[r2SCAN+rVV10] imidazole adsorbed on amorphous SiO2 with 4.1 Si-CH3 per nm², coverage 0.69 per nm², intact (remark: not checked against measurements; one small patch, and a learned potential made the glass): E_ads (negative for stable adsorption) = -0.72 eV